DFT results

one-shot HSE06 on r2SCAN+rVV10 orbitals and geometries gives a free-standing Hf$_{0.5}$Zr$_{0.5}$O$_2$ slab (parent phase: tetragonal P42/nmc, orientation: (100), cation layers: 8) (indexed on a 3.6 × 3.6 × 5.2 Å cell, Hf and Zr in alternate planes, with 4 H2O taken up on each face per 37 Å² cell) (remark: the same calculation in r2SCAN+rVV10 missed its lab check) a surface energy (mean of both faces, relative to the crystal and free H2O at 0 K) of -0.4 J/m².
r2SCAN on r2SCAN+rVV10 geometries gives a freestanding (011)-oriented HfO$_2$ thin film 8 cation layers thick, cut from the ferroelectric orthorhombic Pca2_1 phase (polar axis c, with 3 H2O taken up on each face and 1 × (H⁺ taken off on the positive face and H⁺ added on the negative face) per 37 Å² cell) (remark: not checked against measurements) a surface energy (mean of both faces, relative to the crystal and free H2O at 0 K) of -0.2 J/m², an energy relative to the bulk monoclinic (P21/c) phase and free H2O at 0 K of 15.0 meV per cation and an energy of the crystal that it was cut from relative to the bulk monoclinic (P21/c) phase of 61.7 meV per cation.
r2SCAN on r2SCAN+rVV10 geometries predicts that a slab model of the monoclinic ZrO$_2$ (011) surface (P21/c, free-standing, 8 cation layers) (at +1.5% biaxial strain, bare) (remark: not checked against measurements) has a surface energy (mean of both faces, relative to the equally strained crystal) of 1.5 J/m², an energy relative to the bulk monoclinic (P21/c) phase without strain of 474.5 meV per cation, an energy of the equally strained crystal that it was cut from relative to the bulk monoclinic (P21/c) phase without strain of 7.3 meV per cation and a magnitude of the difference between its faces' vacuum levels of 0.00 eV.